Computed values

DFT-PBEsol run on Sc2BiSe (space group C2/m, No. 12) finished: incompressibility = 76 GPa
DFT-HSE06 run on Cs3Rb2AuBiSb (space group R3m, No. 160) finished: incompressibility = 14 GPa
PET-MAD-S 1.6 (machine-learned potential) run on CsK5H4F2 (space group C2/m) finished: incompressibility = 19 GPa
PET-MAD-S 1.6 (machine-learned potential) run on Sc4SbTeS2 (space group P2/m) finished: incompressibility = 80 GPa
SevenNet-0 (machine-learned potential) run on La3N2S (space group P-3m1, No. 164) finished: incompressibility = 100 GPa
DFT-HSE06 run on K3AuBr2 (space group Immm) finished: incompressibility = 13 GPa
DFT-PBEsol run on Cs2KHSe2O8 (space group C2/m, No. 12) finished: incompressibility = 19 GPa
MACE-MPA-0 (machine-learned potential) run on ScAsTe (space group Pnma, No. 62) finished: incompressibility = 58 GPa
PET-OMat-S (machine-learned potential) run on HfZrTi6N8 (space group Fmmm, No. 69) finished: incompressibility = 254 GPa
MACE-MPA-0 (machine-learned potential) run on MnFe2Pt8 (space group C2/m, No. 12) finished: incompressibility = 219 GPa
MACE-MPA-0 (machine-learned potential) run on La5As2P2Sb (space group C2/m, No. 12) finished: incompressibility = 60 GPa
DFT-PBEsol run on Ti2MoWAg6Al6 (space group Fmmm, No. 69) finished: incompressibility = 130 GPa
PET-OMat-S (machine-learned potential) run on ScCu2AlGa2 (space group Cccm) finished: incompressibility = 96 GPa
DFT-PBEsol run on Zr4WGe3 (space group I4/mcm, No. 140) finished: incompressibility = 157 GPa
MACE-MPA-0 (machine-learned potential) run on Ca2ZrSnPN3 (space group Pm) finished: incompressibility = 92 GPa
DFT-PBEsol run on Ca2Zn7In (space group P-4m2, No. 115) finished: incompressibility = 61 GPa
MACE-MPA-0 (machine-learned potential) run on SrCaYO3 (space group C2/m) finished: incompressibility = 87 GPa
MACE-MPA-0 (machine-learned potential) run on MoCo3Si5 (space group P3m1, No. 156) finished: incompressibility = 183 GPa
PET-OMat-S (machine-learned potential) run on Ru4Pd2Ni2Si5Ge3 (space group Cm, No. 8) finished: incompressibility = 161 GPa
PET-OMat-S (machine-learned potential) run on Al2B6N5P3 (space group P3m1) finished: incompressibility = 200 GPa
DFT-PBEsol run on Pt3Cu2 (space group R-3m, No. 166) finished: incompressibility = 241 GPa
DFT-PBEsol run on Sc3In2Se6 (space group C2/m, No. 12) finished: incompressibility = 44 GPa
DFT-PBEsol run on In7N2PAs4 (space group Imm2, No. 44) finished: incompressibility = 71 GPa
DFT-PBEsol run on KLi2As (space group R-3m, No. 166) finished: incompressibility = 21 GPa
MACE-MPA-0 (machine-learned potential) run on Hf2Rh2Au (space group P4/mbm, No. 127) finished: incompressibility = 147 GPa
DFT-PBEsol run on Rb2AgRhCl6 (space group Fm-3m) finished: incompressibility = 40 GPa
GFN1-xTB (tight binding) run on SnGeC4Si2 (space group I-4, No. 82) finished: incompressibility = 183 GPa
MACE-MPA-0 (machine-learned potential) run on Ga2GeO5 (space group C2/c, No. 15) finished: incompressibility = 145 GPa
DFT-PBEsol run on LaHfRh2 (space group P4/mmm) finished: incompressibility = 132 GPa
DFT-PBEsol run on Ti3RhPt2 (space group P4/mmm, No. 123) finished: incompressibility = 214 GPa
DFT-PBEsol run on Rb2TeSeS4 (space group P1) finished: incompressibility = 16 GPa
PET-MAD-S 1.6 (machine-learned potential) run on VRu2Zn (space group P4/mmm) finished: incompressibility = 194 GPa